DFT results

We ran r2SCAN+rVV10 on the indium gallium aluminum phosphide In3Ga4AlP8 (Pm) and found that its hole eff. mass (directional harmonic avg.) is 0.233 m_e.
When Al3GaP4 (P-43m) (-1.6% biaxial strain in the (111) plane) is calculated with GGA-PBEsol, the hole eff. mass (directional harmonic avg.) is 0.318 m_e.
We ran DFT-LDA on the strontium zirconium lead oxide Sr2ZrPbO6 (P4/mmm) (remark: doubtful) and found that its hole eff. mass (directional harmonic avg.) is 0.814 m_e.
We ran GGA-PBEsol on SnGeSi2O8 (C2) and found that its hole eff. mass (directional harmonic avg.) is 3.395 m_e, its modulus of rigidity (Hill average) is 21.52 GPa, its E_VRH is 42.37 GPa, its νH is -0.016 and its vL (polycrystal) is 3.539 km/s.
We ran GLLB-SC on Si5GeN8 (Pm) (ε_biax = +3% in the (001) plane) and found that its hole eff. mass (directional harmonic avg.) is 1.252 m_e.
We ran GGA-PBE on the lead zirconium titanium oxide Pb3Zr2TiO9 (Amm2) and found that its hole eff. mass (directional harmonic avg.) is 0.588 m_e.
We ran GFN1-xTB (tight binding) on WSSe (P3m1) and found that its hole eff. mass (directional harmonic avg.) is 0.835 m_e.
When barium digermanate (P-1) is calculated with LAK, the hole eff. mass (directional harmonic avg.) is 2.670 m_e.